DFT results

formula	symmetry	system	method	remark	result
SrB$_{2}$MnO$_{6}$	#148	neutral B on the Mn site (B$_{Mn}$), calculated in a cell of 40 atoms	SCAN+rVV10	-	net spin moment of the cell 8 μB; largest spin moment on one atom 2.740 μB
Li$_{2}$MgZnN$_{2}$	#160	neutral Zn on the N site (Zn$_{N}$) (next to 4 Li, 3 Mg and 1 Zn), calculated in a cell of 24 atoms	TASK	doubtful: the moment doesn't fit the electron count, so bands are partly filled on this k-mesh	net spin moment of the cell 1.751 μB; largest spin moment on one atom 0.383 μB
Sr-hardystonite (Sr$_{2}$ZnSi$_{2}$O$_{7}$)	-	In-on-Zn substitution (In$_{Zn}$), 1/4 substitution	r²SCAN+D3(BJ)-ATM	-	net spin moment of the cell 1 μB; largest spin moment on one atom 0.164 μB
stibnite Sb$_{2}$S$_{3}$	-	Cu-on-Sb substitution (Cu$_{Sb}$) (5-fold site), 1/16 substitution	rVV10	-	net spin moment of the cell 2 μB; largest spin moment on one atom 0.475 μB
H2MnSeO5	C2/c	Fe substituting for Mn, 1 in 4	r²SCAN	not the ground state	net spin moment of the cell 19 μB; largest spin moment on one atom 4.364 μB
scheelite ZrGeO$_{4}$	-	P-on-Ge substitution (P$_{Ge}$), 1/10 substitution	r²SCAN	-	net spin moment of the cell 1 μB; largest spin moment on one atom 0.203 μB
InGaSTe	#187	Bi-on-Te substitution (Bi$_{Te}$), 1/8 substitution	rVV10	doubtful: the moment doesn't fit the electron count, so bands are partly filled on this k-mesh	net spin moment of the cell 0.556 μB; largest spin moment on one atom 0.161 μB
sphalerite-type CdTe	-	W-on-Cd substitution (W$_{Cd}$), 1/16 substitution	TASK	doubtful	net spin moment of the cell 4 μB; largest spin moment on one atom 2.528 μB
CdI2-type SiS$_{2}$	-	vanadium-on-Si substitution, 1/9 substitution	DD-r²SCANH	-	net spin moment of the cell 1 μB; largest spin moment on one atom 1.141 μB
NaScIn2Cl6	R3	neutral Sc-on-In antisite (site 1 of 2), 30-atom cell	GGA-PBEsol	doubtful: the cells may be in different spin or electronic states, so their differences needn't come from the stated change	net spin moment of the cell 0.158 μB; largest spin moment on one atom 0.263 μB
FeAl$_{2}$B$_{2}$	#127	neutral Al vacancy (V$_{Al}$), calculated in a cell of 40 atoms	GGA-PBEsol	doubtful	net spin moment of the cell 0.000 μB
beta′-MoO$_{3}$	-	Na-on-Mo substitution (Na$_{Mo}$) (6-fold site), 1/8 substitution	r²SCAN+rVV10	-	net spin moment of the cell 5 μB; largest spin moment on one atom 1.372 μB
chalcopyrite AgGaSe2	I-42d	Cu substituting for Ga, 1 in 8	r²SCAN	doubtful: the moment doesn't fit the electron count, so bands are partly filled on this k-mesh	net spin moment of the cell 1.192 μB; largest spin moment on one atom 0.206 μB
Co$_{4}$B$_{6}$O$_{13}$	#217	Fe-on-Co substitution (Fe$_{Co}$), 1/8 substitution	r²SCAN	not the ground state	net spin moment of the cell 25 μB; largest spin moment on one atom 3.493 μB
ordered Sn$_{0.5}$Si$_{2.5}$N$_{4}$	#6	neutral N vacancy (V$_{N}$) (site 4 of 8), calculated in a cell of 28 atoms	PBEsol+D3	doubtful: the moment doesn't fit the electron count, so bands are partly filled on this k-mesh	net spin moment of the cell 0.769 μB; largest spin moment on one atom 0.149 μB
LaCuW$_{2}$O$_{8}$	#2	N-on-O substitution (N$_{O}$) (site 7 of 8), 1/16 substitution	GGA-PBEsol	-	net spin moment of the cell 1 μB; largest spin moment on one atom 0.274 μB
Sr$_{2}$SnO$_{4}$	#138	Ce-on-Sr substitution (Ce$_{Sr}$), 1/8 substitution	EV93	doubtful: the moment doesn't fit the electron count, so bands are partly filled on this k-mesh	net spin moment of the cell 1.251 μB; largest spin moment on one atom 0.998 μB
rutile VO$_{2}$	#136	Fe-on-vanadium substitution (Fe$_{V}$), 1/8 substitution	HSE	doubtful	net spin moment of the cell 5 μB; largest spin moment on one atom 1.185 μB
Li$_{2}$PtH$_{6}$	#225	Cr-on-Pt substitution (Cr$_{Pt}$), 1/8 substitution	DFT-LDA	doubtful: the moment doesn't fit the electron count, so bands are partly filled on this k-mesh	net spin moment of the cell 2.786 μB; largest spin moment on one atom 2.162 μB
RbLaSiC$_{4}$N$_{8}$	#82	neutral N vacancy (V$_{N}$) (2-fold site), calculated in a cell of 30 atoms	GGA-PBEsol	doubtful: the cell isn't fully relaxed	net spin moment of the cell 1 μB; largest spin moment on one atom 0.158 μB
AuCoO$_{2}$	#194	Zn-on-Co substitution (Zn$_{Co}$), 1/8 substitution	vdW-DF-cx	doubtful: the moment doesn't fit the electron count, so bands are partly filled on this k-mesh	net spin moment of the cell 0.701 μB; largest spin moment on one atom 0.078 μB
LaHCl$_{2}$	#194	neutral La vacancy (V$_{La}$), calculated in a cell of 32 atoms	optB88-vdW	-	net spin moment of the cell 1 μB; largest spin moment on one atom 0.571 μB
Li$_{3}$VOF$_{5}$	#1	Fe-on-vanadium substitution (Fe$_{V}$), 1/4 substitution	GGA-PBEsol	-	net spin moment of the cell 7 μB; largest spin moment on one atom 3.520 μB
delafossite YCuO$_{2}$	#166	Nb-on-Cu substitution (Nb$_{Cu}$), Nb doping level: 25%	MS1	-	net spin moment of the cell 2 μB
brownmillerite-type Ca$_{2}$Al$_{2}$O$_{5}$	-	Ce-on-Ca substitution (Ce$_{Ca}$), 1/8 substitution	r²SCAN	-	net spin moment of the cell 2 μB; largest spin moment on one atom 1.129 μB
Ac$_{2}$MnNiO$_{6}$	#12	Zn-on-Mn substitution (Zn$_{Mn}$), 1/4 substitution	GGA-PBEsol	-	net spin moment of the cell 15 μB; largest spin moment on one atom 2.707 μB
Mg$_{3}$Zn$_{3}$S$_{4}$Se$_{2}$	#8	P-on-Se substitution (P$_{Se}$) (next to 2 Mg and 2 Zn), 1/6 substitution	EV93	-	net spin moment of the cell 0.992 μB; largest spin moment on one atom 0.310 μB
SrCuF$_{4}$	#140	Cl-on-F substitution (Cl$_{F}$), 1/16 substitution	vdW-DF-C09	-	net spin moment of the cell 4 μB; largest spin moment on one atom 0.691 μB
chalcopyrite ZnSnAs$_{2}$	-	Na-on-Zn substitution (Na$_{Zn}$), 1/8 substitution	GGA-PBEsol	doubtful	net spin moment of the cell 0.112 μB; largest spin moment on one atom 0.011 μB
H$_{2}$CuFe$_{2}$As$_{2}$O$_{10}$	#2	neutral O vacancy (V$_{O}$) (next to 1 As and 1 Fe), calculated in a cell of 34 atoms	GGA-PBEsol	not the ground state; doubtful	net spin moment of the cell 18 μB; largest spin moment on one atom 3.816 μB
Cs$_{2}$CdI$_{4}$	#11	Al-on-Cd substitution (Al$_{Cd}$), 1/4 substitution	GGA-PBEsol	-	net spin moment of the cell 1 μB; largest spin moment on one atom 0.305 μB
Rb$_{4}$PbBr$_{6}$	#167	Se-on-Br substitution (Se$_{Br}$), Se doping level: 4.17%	r²SCAN	-	net spin moment of the cell 1 μB; largest spin moment on one atom 0.401 μB